Mg-Ru-Al compound MgRuAl [#38] | PET-MAD-S 1.6 (machine-learned potential) | atomic volume: 15 Å^3/atom